Computed values

The complex formed by an As dopant on a Si site and a B dopant on a C site in 4H-SiC (4H polytype, charge +1, spin 1/2, on the quasi-cubic site of C and the quasi-cubic site of Si, about C1 symmetry, nucleus: Si with 4 C at 1.88 to 1.90 Å, 4.75 Å from the atom with the most spin) was studied in r2SCAN on HSE06 geometries (remark: probably depends on the cell's size), where its net spin on the atom (in its Voronoi cell) equals 0.010 electrons.
The complex formed by a La dopant on a Hf site and a Si dopant on a Hf site in monoclinic HfO2 (space group P21/c, #14) (charge 0, spin 1/2, about C1 symmetry, nucleus: Hf with 7 O at 2.01 to 2.33 Å, 2.11 Å from the atom with the most spin) was studied in r2SCAN on HSE06 geometries (remark: a lower, rearranged state exists), where its net spin on the atom (in its Voronoi cell) equals -0.003 electrons.